Formula, Space group, Theory, V/N [Å^3/atom]
rhombohedral Y2MgCo5Ni4, R3m, DFT-r2SCAN, 13.9
tetragonal NiBe2, P4/mmm, DFT-r2SCAN, 8.4
monoclinic Mg5VO6, C2/m, r²SCAN+U, 9.4
triclinic FeSnSe2O6, P1, r²SCAN+U+rVV10, 18.6
cubic ZnV3O4, Pm-3m, DFT-HSE06, 9.9
orthorhombic Mn2Ni2SiAs, Pmc21, DFT-r2SCAN, 12.9
cubic MnOsIrSn, F-43m, DFT-r2SCAN, 15.3
orthorhombic Ta3B, Pmmn, DFT-r2SCAN, 14.7